## amorphous In-Ga-Zn-O (In:Ga:Zn = 1:3:6), Zn atom (bonded to 3 O; to 4 O without the defect; 1.88 Å from the defect) at an O vacancy (charge 0; the missing O was bonded to 4 Zn; nearest metals Zn at 1.6 Å, Zn at 1.8 Å, Zn at 1.9 Å, Zn at 2.6 Å and Ga at 3.5 Å)
DFT (r2SCAN) results
remark: not checked against measurements; a learned potential made the glass; with the core hole its sign may differ
initial-state Zn 1s core-level shift (CLS) from the mean Zn binding energy in the defect-free film: 0.58 eV
ΔEB(Zn 1s, initial state) with respect to the same site in the defect-free cell: 0.79 eV